We ran DFT-r2SCAN on Ti₉Au₂Si₂C₄N₂(0001) [R-3m, No. 166] and found that its work function φ is 3.74 eV.
We ran DFT-r2SCAN on the (011) surface of orthorhombic MnP [Pnma] and found that its work function φ is 5.12 eV.
When layered perovskite Sr₂MoO₄(101) is calculated with DFT-r2SCAN, the work function φ is 2.60 eV.
We ran DFT-r2SCAN on the (331) surface of Co2VAl [Fm-3m] and found that its work function φ is 4.23 eV.
We ran DFT-r2SCAN on Mg₂TiO₃(11-23) [P-6m2, No. 187] and found that its work function φ is 3.24 eV.
We ran DFT (LDA) on CsSc₂S₃(0001) [P-3m1, No. 164] and found that its work function φ is 1.79 eV.
When TaGe(110) [P2₁3, No. 198] is calculated with DFT-r2SCAN, the work function φ is 4.69 eV.
When HfIn(061) [Cmcm, No. 63] is calculated with DFT-r2SCAN, the work function φ is 4.42 eV.
When Y₂PdN(150) [Cmcm, No. 63] is calculated with DFT (LDA), the work function φ is 3.21 eV.
We ran DFT-r2SCAN on the (110) surface of PtCu3 [Pm-3m] and found that its work function φ is 4.71 eV.
We ran DFT-r2SCAN on the (01-15) surface of Mg2Ni3Pt [R-3m] and found that its work function φ is 4.29 eV.
When the (0001) surface of V2CdC [P-3m1] is calculated with DFT-r2SCAN, the work function φ is 4.49 eV.